Calculated properties

crystal	symmetry	method	result
β-hafnium molybdate	C2/c	r2SCAN	crystal density 5.83 g/cm3; energy relative to the most stable decomposition products -6 meV atom⁻¹; cohesive energy (E_coh) 6.22 eV/atom
Bi2FeO6	C2/c	r2SCAN	crystal density 7.72 g/cm3; energy relative to the most stable decomposition products 67 meV atom⁻¹; cohesive energy (E_coh) 4.06 eV/atom
Na2MgGeTe4	I-42m	r2SCAN	crystal density 4.50 g/cm3; energy relative to the most stable decomposition products 34 meV atom⁻¹; cohesive energy (E_coh) 2.83 eV/atom
NaLaTa2O7	I-4m2	r2SCAN	crystal density 6.54 g/cm3; energy relative to the most stable decomposition products 58 meV atom⁻¹; cohesive energy (E_coh) 6.89 eV/atom
NbMn2	P63/mmc	r2SCAN	crystal density 7.65 g/cm3; energy relative to the most stable decomposition products -38 meV atom⁻¹; cohesive energy (E_coh) 4.35 eV/atom; electronic DOS g(E_F) 0.78 per eV per atom
Li7W5O16	Cm	r2SCAN+U+rVV10	crystal density 6.89 g/cm3; energy relative to the most stable decomposition products 98 meV atom⁻¹
ZrRh2Au	Fm-3m	r2SCAN	crystal density 12.54 g/cm3; energy relative to the most stable decomposition products 164 meV atom⁻¹; cohesive energy (E_coh) 5.56 eV/atom; electronic DOS g(E_F) 1.08 per eV per atom
HfOS	P213	r2SCAN+rVV10	crystal density 8.28 g/cm3; energy relative to the most stable decomposition products -19 meV atom⁻¹; cohesive energy (E_coh) 7.06 eV/atom